DFT results

* EuH$_2$ (Fm$\bar{3}$m): PBE+SOC mean carrier speed at the Fermi energy 1.150 10⁵ m/s, largest single-site spin moment (m$_{max}$) 6.571 μB